Simulation summary

Task: estimate the DD-PBE0 on HSE06 geometries result for the W_Hf–Sc_Hf pair in m-HfO2 (charge -1, spin 1, about C1 symmetry, nucleus: Sc with 7 O at 2.07 to 2.35 Å, part of the defect, 3.25 Å from the atom with the most spin) (remark: transition-metal guests' couplings missed their lab check).
Answer: isotropic ⁴⁵Sc hyperfine coupling a 3.67 MHz and axial ⁴⁵Sc hyperfine coupling b (A∥ = a + 2b) 0.60 MHz

Task: estimate the harmonic transition-state theory on rev-vdW-DF2 result for the reaction SiCl4* → SiCl3* + Cl* on Ni-terminated δ-Ni2Si(100) (axes b < a < c) precovered with 2.9 CH2CHCH2 per nm² (periodic surface cell of 1.05 square nanometres) (remark: this method missed its lab check on clean surfaces' barriers; the layer rearranges into a higher form than its reference, and a lower one may exist; may be too fast, as any rise to the separated fragments isn't counted).
Answer: log10 of the forward rate constant in s⁻¹ (200 °C) 1.5, log10 of the forward rate constant in s⁻¹ (300 °C) 3.3, log10 of the forward rate constant in s⁻¹ (400 °C) 4.6 and log10 of the reaction probability per collision from the gas (300 °C, if the layer doesn't block it) -8.6

Q: What does optB88-vdW//rev-vdW-DF2 give for atomic H adsorbed on Mo(321) precovered with 1.8 C6H6 per nm² (1.67 nm² cell) (remark: the same calculation in rev-vdW-DF2 missed its lab check on clean surfaces)?
A: The formation energy (against H2(g)) is -0.74 eV.

Task: estimate the ωB97M-V/SMD//B3LYP-D4 with no outer waters result for the [VO2(C2H5NO2)2(H2O)]⁺ cation in water (trigonal bipyramidal, singlet, ligand bound by 2 carboxyl O, protonated at amine N ×2; ligand, in any protonation state: glycinate).
Answer: HOMO energy -10.741 eV, LUMO energy (may be a diffuse state) -0.256 eV, continuum solvation energy -473.9 kJ/mol and dipole moment (about the center of mass) 30.24 D

Task: estimate the harmonic transition-state theory on RPBE//rev-vdW-DF2 result for the reaction SiH2Cl2* → SiHCl2* + H* on Ni/Si-terminated NiSi(111) precovered with 2.6 PF3 per nm² (1.16 nm² cell) (remark: the barrier may be too high, as the path starts above the reactants' lowest state; the layer rearranges into a higher form than its reference, and a lower one may exist; the reactant is unbound in this method, so this means little).
Answer: log10 of the forward rate constant in s⁻¹ (200 °C) 0.5, log10 of the forward rate constant in s⁻¹ (300 °C) 2.6 and log10 of the forward rate constant in s⁻¹ (400 °C) 4.0

Task: estimate the r2SCAN on r2SCAN+rVV10 geometries result for a surface N atom (bonded to H and 3 Ga; level with the adsorbate-free surface's top heavy atom) beside reacted H2O (split into OH (on Ga) and H (on N)) on pristine GaN (10-10) facet (1.01 nm⁻² coverage) (remark: other products may be lower).
Answer: Bader charge of N (ground state) -1.50 e and Bader charge of N (with the core hole, counting its charge) -1.31 e

Q: What does PW6B95-D3(BJ)//ωB97X-D3(BJ) give for the reactant complex of the gas-phase abstraction Pt(CH3)2(cod) + F → Pt(cyclo[CH2CH2CHCHCH2CHCHCH])(CH3)2 + HF (doublet; cod: 1,5-cyclooctadiene) (remark: not checked against measurements)?
A: The enthalpy at 298 K relative to the separated reactants is -183.8 kJ/mol.

Task: estimate the r2SCAN+rVV10 result for a wurtzite Al0.67Sc0.33N(0001) capacitor with short-circuited Mo(110) electrodes (8 cation planes thick, ordered alloy with zigzag chains of the rarer cation, bcc Mo strained to fit the film, abrupt single-domain model, with Al in place of the metal of the electrode's first plane at its top interface, polarized away from the top interface, planes counted from the interface that the polarization points away from) (remark: not checked against measurements; an electrode reconstructed).
Answer: mean cation Bader charge in cation plane 7 2.22 e and mean cation Bader charge in cation plane 8 2.03 e

Q: What does r2SCAN give for PtAl2 (Fm-3m) (fluorite-type structure, under a constant hydrostatic tension of 2 GPa, in tension along [100], other stresses relaxed, stress and strain counted from the hydrostatic state) (remark: past the first instability in r2SCAN)?
A: The true tensile stress (at 55% tensile strain) is 36.7 GPa, the true tensile stress (at 57.5% tensile strain) is 36.4 GPa and the true tensile stress (at 60% tensile strain) is 35.9 GPa.

Task: estimate the DD-PBE0 on HSE06 geometries result for the Zr_Al–Hf_Al pair in AlN (charge -1, spin 1/2, about Cs symmetry, nucleus: Hf with 5 N at 2.08 to 2.86 Å, part of the defect, 2.78 Å from the atom with the most spin) (remark: hardly checked against measurements for such a metal; the isotropic part lacks core polarization).
Answer: isotropic ¹⁷⁷Hf hyperfine coupling a 35.9 MHz and axial ¹⁷⁷Hf hyperfine coupling b (A∥ = a + 2b) 13.7 MHz

Q: What does r2SCAN give for an In atom (bonded to 6 O; 2.67 Å from the defect) at interstitial H (charge -1; as a hydroxyl; nearest metals In at 2.7 Å, In at 2.8 Å, Zn at 2.9 Å, In at 3.2 Å and In at 3.3 Å) in amorphous mixed oxide of indium, gallium and zinc in the atomic proportions 10:1:1 (remark: not checked against measurements; a learned potential made the glass; it may ionize in a larger cell; metals trap two of the electrons, and in HSE06 such forms are almost never as stable as charge +1; without the cell's charged background, about 0.2 eV higher per unit of positive charge; with the core hole its sign may differ)?
A: The initial-state In 1s binding-energy shift (relative to its element's mean in the defect-free film) is 0.13 eV and the initial-state In 1s binding-energy shift (relative to the same atom without the defect) is -0.27 eV.

Q: What does r2SCAN + T-matrix give for O_Sb in GaSb (net charge -1, off-centre O in the optimised geometry) (remark: not checked against measurements; the defect's scattering is probably a little low; a charged defect's resonance can depend on the cell's size)?
A: The lowest resonant phonon-scattering frequency (sharp or broad, from the scattering phase shifts) is 1.5 THz.